Simulation summary

Crystal & Space group & System & Theory & d$_{NN}$(Sn–S) at q = 0 [Å] & Δr(Sn) from the lattice site, q = 0 [Å] & d$_{NN}$(Sn–S) at q = -1 [Å] & Δr(Sn) from the lattice site, q = -1 [Å] & d$_{NN}$(Sn–S) at q = -2 [Å] & Δr(Sn) from the lattice site, q = -2 [Å] \\
\hline
3R-MoS$_2$ & R3m, #160 & substitutional tin impurity at the molybdenum site & DD-RSH-CAM & 2.51 & 0.00 & 2.50 & 0.00 & 2.51 & 0.02 \\